{"compound": "Ti2HfSi3", "space_group": "C2/c", "method": "PET-OMat-S (machine-learned potential)", "mean atomic volume [A^3/atom]": 16}
{"compound": "ZrTb3P4", "space_group": "Cmmm", "method": "DFT-PBEsol", "mean atomic volume [A^3/atom]": 20}